rev-vdW-DF2//r2SCAN+rVV10 predicts that HF adsorbed on bare Si(100), with buckled dimers (p(2×2)) (coverage 0.85 per nm², reacted: split into F (on Si) and H (on Si), 1 F-H bond opened) (remark: the same calculation in r2SCAN+rVV10 missed its lab check; other products may be lower) has a reactive adsorption energy from the gas (negative if exothermic) of -2.81 eV.
HSE06-D3//r2SCAN+rVV10 predicts that TiCl4 adsorbed on fluorinated bixbyite In2O3(111) with 10.1 F per nm² (coverage 0.56 per nm², reacted: TiFCl4 (with F from the surface, on In and O)) (remark: not checked against measurements; one of several forms of this termination; other products may be lower) has a reactive adsorption energy from the gas (negative if exothermic) of -2.01 eV.
ωB97M-V//r2SCAN+rVV10 predicts that hexafluoroacetylacetone (enol) adsorbed on hydroxylated α-Al2O3(0001), with 15.3 bridging OH per nm² (coverage 0.73 per nm², reacted: split into C5HO2F6 (unbound) and H (on O), 1 O-H bond opened) (remark: not checked against measurements; other products may be lower) has a reactive adsorption energy from the gas (negative if exothermic) of -1.19 eV.
rev-vdW-DF2//r2SCAN+rVV10 predicts that AlMe2(OiPr) adsorbed on Si0.5Ge0.5(100)-(2×1), with one Cl on each dimer atom (coverage 0.82 per nm², reacted: split into AlC4H10OCl (with Cl from the surface, unbound) and CH3 (on Ge), 1 Al-C bond opened) (remark: not checked against measurements; one random arrangement of the alloy; counts from the monomer, though the vapour can be largely dimers; other products may be lower) has a reactive adsorption energy from the gas (negative if exothermic) of -1.42 eV.